DFT results

When gaseous TiCp(NMe2) (name: (cyclopentadienyl)(dimethylamido)titanium) is calculated with binary-encounter-Bethe (BEB) theory on Hartree-Fock orbitals with an ωB97M-V threshold (remark: not checked against measurements; Hartree-Fock's electronic state may differ from DFT's), the ionization rate constant K$_{iz}$ for Maxwellian electrons at T$_e$ = 2 eV is 1.4e-15 m³/s, the ionization rate constant K$_{iz}$ for Maxwellian electrons at T$_e$ = 3 eV is 7.7e-15 m³/s, the ionization rate constant K$_{iz}$ for Maxwellian electrons at T$_e$ = 5 eV is 3.8e-14 m³/s and the ionization rate constant K$_{iz}$ for Maxwellian electrons at T$_e$ = 10 eV is 1.7e-13 m³/s.